According to r2SCAN with half a core hole, an O atom (neighbours Ga at 1.85 Å (which has 4 O), Ga at 1.86 Å (4 O), In at 2.13 Å (4 O); 2.95 Å from the defect) at an O vacancy (charge 0; the missing O was bonded to 3 In and 1 Ga; nearest metals In at 1.5 Å, In at 2.1 Å, Ga at 2.5 Å, In at 2.8 Å and Ga at 3.5 Å) in InGaZnO$_{4}$ in the amorphous phase (remark: such values missed their lab check; a learned potential made the glass) has an O K-edge absorption onset shift relative to the same atom without the defect of 0.27 eV and an E$_{centroid}$(with defect) − E$_{centroid}$(without defect) for the same atom's O K-edge absorption of 0.24 eV.